Computed values

compound; symmetry; functional; remark; energy of formation [eV/atom]; experiment
triclinic PbHfSe3; P-1; HSE; -; -1.0; -
rhombohedral ordered Sn0.3Ge0.7; R3m; PET-OMAD-S (machine-learned potential); -; 0.1; -
PdCuBiO; P4/nmm; WC; doubtful: it includes the strain energy of another functional's geometry; -0.3; -
wolframite-type scandium niobate; P2/c; mBEEF; doubtful: it includes the strain energy of another functional's geometry; -3.4; -
rhombohedral Fe2Se3 (iron(III) selenide); R-3c; DFT-LDA; doubtful: it includes the strain energy of another functional's geometry; -0.4; -
orthorhombic HfAu4Ga; Cmmm; GGA-PBEsol; -; -0.4; -
cubic CoGaSn; F-43m; r²SCAN; -; 0.0; -
ZnSn2; Fm-3m; RPA@r2SCAN; -; 0.1; -
tetragonal BaAuCuGe2; I-4m2; BLYP; doubtful: it includes the strain energy of another functional's geometry; -0.3; -
cubic ScMnFe4; F-43m; r2SCAN+rVV10; -; 0.0; -
trigonal Mg2Cd3HgSe6; P3m1; PET-OMat-S (machine-learned potential); -; -0.8; -
hexagonal Hf3AuAl3Si2; P-62m; optB88-vdW; -; -0.5; -
cubic MgYPdAg; F-43m; HSE; -; -0.6; -
tetragonal Tl2HSCl; P4mm; DFT-LDA; -; -0.5; -
trigonal LaCoPoO6; P312; GGA-PBEsol; -; -1.7; -
orthorhombic RbPbBr3 (rubidium lead bromide); Pnma; MACE-MPA-0 (machine-learned potential); -; -1.4; -
Pb3Ga2O6; I4/mmm; GGA-PBEsol; -; -1.4; -
ZrTi2Ag; P4/mmm; RPA@r2SCAN; -; 0.0; -
orthorhombic CaMgS2; Cmcm; SevenNet-0+D3(BJ) (machine-learned potential); -; -1.8; -
CuPSe; Pnma; r²SCAN; -; -0.2; -
VPtSSe3; Pm; DFT-LDA; doubtful: it includes the strain energy of another functional's geometry; -0.5; -
triclinic In5SnBi3Te; P1; HSE; -; -0.1; -
tetragonal TiPd4; I4/m; MACE-MPA-0 (machine-learned potential); -; -0.5; -
cubic BaLa3Pd; Pm-3m; PET-OMat-S (machine-learned potential); -; -0.2; -
orthorhombic RhPtAl2; Pmmm; r2SCAN+SOC; -; -1.1; -
tetragonal TmAgSe2; P-42_1m; r²SCAN; -; -1.3; -
monoclinic Ca4PI5; C2/m; optB88-vdW; doubtful: it includes the strain energy of another functional's geometry; -1.9; -
orthorhombic CaCO3 (calcium carbonate); Imm2; HSE; -; -2.3; CaCO3 (calcite, R-3c): formation enthalpy = -1206.9 kJ/mol, or -2.5018 eV/atom (298 K)
tetragonal ordered NaBr0.75I0.25; I-42m; GGA-PBEsol; -; -1.5; -
orthorhombic Na2POF5; Imm2; HSE; -; -2.7; -
orthorhombic TiPdAu2; Pmmn; r²SCAN; -; -0.5; -
tetragonal ordered RbSrAs0.5Sb0.5; P4mm; PET-MAD-S 1.6 (machine-learned potential); -; -1.0; -